Computed values

* bare (-111)-oriented monoclinic HfO2 surface, ordered monolayer of the amine C6H7N (R-NH2 → RNH2*, R = phenyl), areal density 4.58 nm⁻², 2-molecule supercell: rev-vdW-DF2 (remark: this kind of calculation missed its lab check; such changes were mostly too negative; protons moved, so the layer isn't quite the equation's product) change in work function on coating (the step in the vacuum level, with no band bending) -1.24 eV
* bare Cu(100) surface, ordered monolayer of the thiol C4H10S (R-SH → RS* + ½ H2, R = butyl), areal density 3.94 nm⁻², 1-molecule supercell: optB88-vdW on rev-vdW-DF2 geometries (remark: this kind of calculation missed its lab check; without the metal adatoms that real thiolates bind; such changes were mostly too negative; noisy by about 0.05 eV) change in work function on coating -1.59 eV
* bare Mo(110) surface, ordered monolayer of the carboxylic acid C9H18O2 (R-COOH → RCOO* + ½ H2, R = octyl), areal density 3.58 nm⁻², 1-molecule supercell: r2SCAN+rVV10 on rev-vdW-DF2 geometries (remark: this kind of calculation missed its lab check; such changes were mostly too negative; a carboxylate has bent over, and binds through its carbon too) change in work function on coating -1.00 eV
* bare (001)-oriented monoclinic WO3 surface, ordered monolayer of the amine C12H27N (R-NH2 → RNH2*, R = dodecyl), areal density 3.69 nm⁻², 2-molecule supercell: r2SCAN+rVV10 on rev-vdW-DF2 geometries (remark: this kind of calculation missed its lab check; such changes were mostly too negative) change in work function on coating (the step in the vacuum level, with no band bending) -1.99 eV
* clean anatase TiO2(101) surface, ordered monolayer of the carboxylic acid C5H10O2 (R-COOH → RCOO* + H*, R = butyl, H* on a surface anion), areal density 3.45 nm⁻², 2-molecule supercell: rev-vdW-DF2 (remark: this kind of calculation missed its lab check; such changes were mostly too negative) change in work function on coating (the step in the vacuum level, with no band bending) -1.25 eV
* hydroxylated α-quartz SiO2(0001) (9.7 geminal silanols/nm²), ordered monolayer of the aminosilane C15H35NOSi (O-H* + R-SiMe2(NMe2) → O-SiMe2R* + HNMe2, R = 11-hydroxyundecyl), areal density 2.44 nm⁻², 2-molecule supercell: BEEF-vdW on rev-vdW-DF2 geometries (remark: this kind of calculation missed its lab check; such changes were mostly too negative) change in work function on coating (the step in the vacuum level, with no band bending) -1.25 eV
* bare α-Al2O3(0001), ordered monolayer of the thiol C12H23F3S (R-SH → RS* + H*, R = 12,12,12-trifluorododecyl, H* on a surface anion), 2.56 molecules per nm², 1 per cell: rev-vdW-DF2 (remark: this kind of calculation missed its lab check; such changes were mostly too negative) change in work function on coating (the step in the vacuum level, with no band bending) 1.32 eV
* bare W(110) surface, ordered monolayer of the thiol C11H24S (R-SH → RS* + ½ H2, R = undecyl), areal density 4.72 nm⁻², 1-molecule supercell: BEEF-vdW on rev-vdW-DF2 geometries (remark: this kind of calculation missed its lab check; such changes were mostly too negative) change in work function on coating -1.95 eV
* bare Au(111) surface, ordered monolayer of the thiol C11H25NS (R-SH → RS* + ½ H2, R = 11-aminoundecyl), areal density 5.49 nm⁻², 2-molecule supercell: optB88-vdW on rev-vdW-DF2 geometries (remark: this kind of calculation missed its lab check; without the metal adatoms that real thiolates bind; such changes were mostly too negative; noisy by about 0.05 eV; without the herringbone reconstruction) change in work function on coating -0.68 eV
* bare Cu2O(111), ordered monolayer of the phosphonic acid C11H26NO3P (R-PO(OH)2 → RPO3H* + H*, R = 11-aminoundecyl, H* on a surface anion), 4.84 molecules per nm², 3 per cell: BEEF-vdW on rev-vdW-DF2 geometries (remark: this kind of calculation missed its lab check; such changes were mostly too negative; a non-stoichiometric surface may be more stable; not every molecule is bonded to the surface; protons moved, so the layer isn't quite the equation's product; includes a rearrangement of the surface) change in work function on coating (the step in the vacuum level, with no band bending) -1.44 eV
* bare rutile SnO2(110), ordered monolayer of the thiol C12H26S (R-SH → RS* + H*, R = dodecyl, H* on a surface anion), 3.11 molecules per nm², 2 per cell: r2SCAN+rVV10 on rev-vdW-DF2 geometries (remark: this kind of calculation missed its lab check; sensitive to the slab's thickness; such changes were mostly too negative) change in work function on coating (the step in the vacuum level, with no band bending) -1.42 eV
* (111) face of Si with one Si–H bond per top-layer atom, ordered monolayer of the alkene C8H8 (Si-H* + R-CH=CH2 → Si-CH2CH2R*, R = phenyl), areal density 3.13 nm⁻², 2-molecule supercell: BEEF-vdW on rev-vdW-DF2 geometries (remark: this kind of calculation missed its lab check; such changes were mostly too negative) change in work function on coating (the step in the vacuum level, with no band bending) -0.41 eV
* bare Ru(0001) surface, ordered monolayer of the thiol C8H18S (R-SH → RS* + ½ H2, R = octyl), areal density 3.97 nm⁻², 1-molecule supercell: optB88-vdW on rev-vdW-DF2 geometries (remark: this kind of calculation missed its lab check; such changes were mostly too negative; noisy by about 0.05 eV) change in work function on coating -2.10 eV